PBEsol predicts that AuInO2 (P63/mmc) has a bulk modulus of 136 GPa.

PBEsol predicts that titanium monoaluminide (P-3m1) has a bulk modulus of 108 GPa. Measurements on TiAl (γ, P4/mmm) find a bulk modulus of 111 GPa.

PET-OMAD-S (machine-learned potential) gives bcc elemental sodium (P = 4 GPa) a bulk modulus of 20 GPa. As measured, Na (Im-3m) at ambient pressure has a bulk modulus of 6.4 GPa (298 K, isothermal).

PET-OMAD-S (machine-learned potential) predicts that rock salt calcium monosulfide (Fm-3m) (P = 1 GPa) has a bulk modulus of 62 GPa. In the lab, CaS (oldhamite, Fm-3m) shows a bulk modulus of 56.7 GPa (XRD under pressure).